BaSr3O4 [Cmmm] / vdW-DF2 (remark: doubtful) / directional harmonic mean hole mass ⟨1/m$_{h}$*⟩⁻¹ 1.099 mₑ
YAlCO [#186] / revTPSS / mean atomic volume 13.4 Å3/atom
Mg$_{3}$Hg$_{2}$Se$_{2}$Te$_{3}$ [#44] / optPBE-vdW / electron effective mass 0.10 mₑ
monoclinic HfCaNa2Te4 [No. 10], (010) in-plane biaxial strain of +1% / DFT-HSE06 / unit-cell edge length a 7.688 Å / b lattice parameter 4.284 Å / cell length c 7.938 Å / density ρ 5.170 g/cm^3 / avg. NN distance r$_{NN}$ 3.032 Å / shortest Hf–neighbor distance in the first coordination shell 2.899 Å
MoCo$_{3}$Si$_{4}$ [#146] / GAM (remark: doubtful: it includes the strain energy of another functional's geometry) / heat of formation -0.80 eV/atom
Co$_{6}$Li$_{2}$CdSi$_{3}$ [#65] / DFT-PBEsol / mean atomic volume 11.2 Å3/atom
Al$_{4}$B$_{3}$P$_{3}$As$_{4}$ [#160], uniaxial strain ε = +1.5% along [0001] / r2SCAN0 / calculated lowest direct bandgap 2.234 eV
Ru$_{2}$CuAl$_{6}$ [#15], uniaxial strain ε = -1% along [010] / OFR2 / N(E) within ~0.4 eV of E$_{F}$ 0.473 states/eV per atom